Calculated properties

AgReCl4 (space group P-1) was studied in r2SCAN+rVV10 shifted to the HSE06 gap, where its refractive index at 589 nm (nearly perpendicular to the ab plane) equals 2.19, its refractive index at 589 nm (at 12° from a) equals 2.52 and its refractive index at 589 nm (at 17° from b) equals 2.55.
PdRbCs2O2 (space group Pnnm) was studied in r2SCAN+rVV10 shifted to the HSE06 gap, where its refractive index at 589 nm (along a) equals 1.74, its refractive index at 589 nm (along b) equals 2.07 and its refractive index at 589 nm (along c) equals 1.88.